When an O atom (bonded to 3 Al at 1.76 to 1.93 Å; 4.4 Å from the defect's centre; 1.4 Å into the amorphous Al2O3 from the interface at the N face (000-1) of Al0.25Ga0.75N) at an O vacancy (charge +2; 1.1 Å into the amorphous Al2O3 from the interface at the N face (000-1) of Al0.25Ga0.75N) in a stack of Al2O3/Al0.25Ga0.75N(0001) stack is calculated with PBEsol ΔSCF on HSE06 geometries (remark: atoms' shifts narrowly missed their lab check; one small model of the interface; the glass has partly ordered; includes a wider rearrangement of the stack), the core-hole screening contribution to the O 1s shift with respect to the same atom in the absence of the defect is 0.13 eV.
When an O atom (bonded to 1 Si at 1.58 Å and 1 Ga at 1.81 Å with an angle of 133°; 2.9 Å from the defect's centre; 3.2 Å into the amorphous SiO2 from the interface at the N face (000-1) of GaN) at interstitial H (charge -1; 4.0 Å into the amorphous SiO2 from the interface at the N face (000-1) of GaN) in a stack of SiO2 on polar-face GaN is calculated with PBEsol ΔSCF on HSE06 geometries (remark: atoms' shifts narrowly missed their lab check; one small model of the interface; atoms move off their sites), the core-hole screening contribution to the O 1s shift with respect to the same atom in the absence of the defect is 0.15 eV.
When an O atom (bonded to 1 Si at 1.64 Å and 1 Al at 1.68 Å with an angle of 129°; 3.5 Å from the defect's centre; 0.7 Å into the amorphous SiO2 from the interface) at interstitial H (charge +1; 1.5 Å into the amorphous SiO2 from the interface) in a stack of a-Al2O3/a-SiO2 stack is calculated with PBEsol ΔSCF on HSE06 geometries (remark: atoms' shifts narrowly missed their lab check; one small model of the interface; includes a wider rearrangement of the stack; includes this model's interface dipole), the final-state relaxation component of the oxygen 1s photoemission shift from the average line inside the amorphous Al2O3 before the defect is introduced is 0.27 eV.
We ran PBEsol ΔSCF on HSE06 geometries on an O atom (bonded to 4 Al at 1.85 to 1.98 Å; 4.0 Å from the defect's centre; 1.1 Å into the amorphous Al2O3 from the interface) at an O vacancy (charge +2; 5.1 Å into the amorphous Al2O3 from the interface) in a stack of a-Al2O3/a-InGaZnO4 stack (remark: atoms' shifts narrowly missed their lab check; one small model of the interface; includes a wider rearrangement of the stack; the band offset between the layers probably has the wrong sign) and found that its final-state relaxation component of the oxygen 1s photoemission shift from the average line inside the amorphous InGaZnO4 before the defect is introduced is 1.32 eV.
When a surface O atom (bonded to Zn, and to Mo of the adsorbate; accepting an H bond from O; 0.6 Å above the adsorbate-free surface's top heavy atom) beside intact adsorbed MoO2Cl2 on (0001) face of wurtzite-structure ZnO after hydroxylation, carrying 5.6 OH bridges per nm² (adsorption density 0.92 nm⁻²) is calculated with r2SCAN ΔSCF on r2SCAN+rVV10 geometries (remark: its lab check passed, but had no case like this; the slab has an unscreened polarization field; partly dissociated, with a bond stretched by over 18%; a bond of the surface opens), the final-state component of the O 1s CLS (referenced to the substrate line) is -0.02 eV.